First-principles data

## LiFe6SnGe3 (R3m), -2.4% biaxial strain in the (0001) plane
PBE results
mean atomic volume: 13.3 Å^3/atom

## BiAsS3, sheet, on the lattice of BiSbS3
HSE06@PBE results
calculated Eg^dir: 1.585 eV

## Fe12Ni8B6Sn3 (Fm-3m)
PBE results
total magnetic moment per atom: 0.78 Bohr magnetons per atom

## M'-yttrium orthotantalate (P2/c, No. 13), +3% biaxial strain in (100), no Poisson relaxation
PBEsol results
me*: 1.93 m_0

## ScZnTlC2 (P-4m2), at 10 GPa
PBE results
unit-cell parameter a: 3.777 Å
c: 5.337 Å
mass density: 7.389 g/cm3
average nearest-neighbor distance: 2.236 Å
shortest bond length from Sc to its first coordination sphere: 2.180 Å
distance from scandium to the furthest atom in its first coordination sphere: 2.180 Å

## Ir2Pd (I4/mmm, No. 139), -0.8% (001) biaxial strain
PBEsol results
unit-cell parameter a: 2.699 Å
c: 11.65 Å
mass density: 19.21 g/cm3
average nearest-neighbor distance: 2.659 Å
shortest bond length from Pd to its first coordination sphere: 2.699 Å
distance from palladium to the furthest atom in its first coordination sphere: 2.765 Å

## Sr2TiHfO6 (P4mm, No. 99)
MACE-MPA-0 (machine-learned potential) results
C44: 76.17 GPa
VRH Poisson's ratio: 0.249
longitudinal wave velocity of the polycrystalline aggregate: 6.282 km/s
aggregate shear-wave velocity VS: 3.630 km/s
Debye temperature ΘD from the average sound velocity: 505.4 K

## TaTe4 (P4/mcc), -3.6% biaxial strain in the (001) plane
PBEsol results
remark: doubtful
softest optical mode frequency at q = 0 (negative if unstable): -119.3 1/cm

## MnIn2O4 (Fd-3m, No. 227)
PBEsol results
highest spin magnetic moment among all atomic sites: 4.373 Bohr magnetons

## As2Sb2S3Te2Se, two-dimensional structure
PBE results
remark: doubtful
electron affinity (EA): 4.23 eV

## CoPbH3 (Cmcm, No. 63)
LDA results
remark: doubtful
highest spin magnetic moment among all atomic sites: 0.000 Bohr magnetons

## HfTiNbN3 (I4mm, No. 107), +3% (110) biaxial strain
PBEsol results
strain perpendicular to the (110) plane: -1.133 %

## VSnSe2S2 (P3m1, No. 156)
optB88-vdW results
D(E) averaged from about 0.2 eV below to about 0.2 eV above EF: 0.399 states/eV per atom
DOS spin polarization near EF: 75.67 %
highest spin magnetic moment among all atomic sites: 1.181 Bohr magnetons

## PtNiTe2 (R3m, No. 160), +1.6% biaxial strain in (0001), no Poisson relaxation
AM05 results
D(E) averaged from about 0.2 eV below to about 0.2 eV above EF: 0.520 states/eV per atom
mean magnitude of the group velocity on the Fermi surface: 6.611 10⁵ m/s

## AlB2-type NbB2 (P6/mmm)
PBEsol results
softest optical mode frequency at q = 0 (negative if unstable): 435.2 1/cm

## GaAlN2 (P3m1, No. 156)
PBE results
me*: 0.23 m_0

## LiBiSn2O6 (R3, No. 146)
HSE06@PBE results
calculated VBM–CBM gap: 3.01 eV

## Zn3STe2 (I4/mmm)
PBEsol results
mass density: 6.373 g/cm3
average nearest-neighbor distance: 2.569 Å
unit-cell parameter a: 3.861 Å
c: 16.90 Å
average distance from the Zn site to its 6 nearest neighbors: 2.769 Å

## ZrHfO4 (P-4m2), +1% biaxial strain in the (001) plane
HSE06@PBE results
calculated Eg^dir: 6.201 eV

## CoNiGeSi (P21), -1.2% uniaxial strain along [100]
PET-OMat-S (machine-learned potential) results
mean atomic volume: 11.9 Å^3/atom

## RuSi2 (Fm-3m, No. 225)
vdW-DF-cx results
softest optical mode frequency at q = 0 (negative if unstable): 252.9 1/cm

## Ti2SiGe (Pmmm, No. 47), sheared by +3.38% between the [001] and [010] axes
r2SCAN results
calculated VBM–CBM gap: 0.00 eV

## B11 TiAg, uniaxial ε_[100] = +1.5%, ε⊥ = 0
EAM (force field) results
energy relative to the unstrained structure: 1.772 meV atom⁻¹
σ (uniaxial, tension positive): 1.974 GPa

## YHfZr3AlN2 (P3m1, No. 156), P = 15 GPa
PBEsol results
Fermi-level density of states: 0.523 states/eV per atom

## Pb3Si2C3 (Pm, No. 6)
PBE+D3 results
remark: doubtful: it includes the strain energy of another functional's geometry
formation enthalpy: 0.80 eV per atom

## ZnCdTe2 (P4/mmm)
PW91 results
D(E) averaged from about 0.2 eV below to about 0.2 eV above EF: 0.494 states/eV per atom
mean magnitude of the group velocity on the Fermi surface: 5.062 10⁵ m/s

## lithium hydride (P63/mmc, No. 194)
HSE06@PBE results
calculated Eg^dir: 4.058 eV

## YInAl2N4 (Cm, No. 8)
HSE06@PBE results
calculated VBM–CBM gap: 2.82 eV

## Mg2TiHfO6 (R3, No. 146), using the Mg2TiGeO6 cell parameters
PBEsol results
average nearest-neighbor distance: 1.927 Å
average distance from the Hf site to its 6 nearest neighbors: 2.053 Å

## stannous oxide, two-dimensional structure
PBEsol results
electron affinity (EA): 2.48 eV

## In4S3Se3 (P2/m, No. 10), -3% (001) biaxial strain
r²SCAN+D3(BJ) results
unit-cell parameter a: 6.506 Å
lattice constant b: 3.761 Å
c: 9.557 Å
mass density: 5.629 g/cm3
average nearest-neighbor distance: 2.586 Å
shortest bond length from In to its first coordination sphere: 2.498 Å

## La2ScTiO6 (P4/mmm, No. 123)
MACE-MPA-0 (machine-learned potential) results
C44: 75.31 GPa
VRH Poisson's ratio: 0.293
longitudinal wave velocity of the polycrystalline aggregate: 7.001 km/s
aggregate shear-wave velocity VS: 3.788 km/s
Debye temperature ΘD from the average sound velocity: 537.7 K